r2SCAN predicts that a neutral vacant Pt site in tetragonal BaPtAl6 [#123] (32-site supercell) has a near-Fermi-level density of states (DOS, window half-width ≈ 0.4 eV) of 0.295 states/eV per atom.

PBEsol gives S at the Br position (next to 6 K) in trigonal CsK2Br3 [#164] (on 1 of 12 sublattice sites) a ΔE_sub of 3.20 eV.